Compound; Symmetry; Case; Theory; Remark; Computed smallest valence-to-conduction band gap at the same k-point [eV]
Ge2Bi2Te5; Cm; -2.4% biaxial strain in the (001) plane; HSE06@PBE; doubtful: the k-points may have missed a band edge, or a crossing of bands; 0.518
AsNbS4; I-4; on the lattice of SbNbS4; B3LYP; -; 1.161
Ga2Cd2O5; P-3m1; at 4 GPa; rev-vdW-DF2; -; 0.914
In2GaAl3N6; Cm; -0.8% uniaxial strain along [010]; PBE0@PBE; -; 3.295